[HSE06 ΔSCF on r2SCAN geometries] low-density non-crystalline InGaZnO4 (mass density 5.53 g/cm³), O atom (neighbours Zn at 1.92 Å (which has 5 O), In at 2.02 Å (5 O), In at 2.06 Å (4 O); 2.77 Å from the defect) at an O vacancy holding two H (charge 0; as two H on metals; the missing O was bonded to 1 In, 1 Ga and 1 Zn; nearest metals Zn at 2.6 Å, In at 2.6 Å, Ga at 2.7 Å, Zn at 2.9 Å and Zn at 3.2 Å) (remark: not checked against measurements; a learned potential made the glass): O 1s core-level binding energy shift relative to the O average in the defect-free film = -0.94 eV
[HSE06 ΔSCF on r2SCAN+rVV10 geometries] α-cristobalite SiO2(101) with 2.4 OSiMe3 and 2.4 OH per nm², O atom (in C5H8O2; bonded to C, and to Si of the surface; accepting an H bond from O) of reacted acetylacetone (enol) (turned into C6H11O2 (with CH3 from the slab, on Si)), coverage 0.61 per nm² (remark: not checked against measurements; one of several forms of this termination; other products may be lower): core-level shift (CLS) of O 1s with respect to O bound to C in the free acetylacetone molecule = -0.61 eV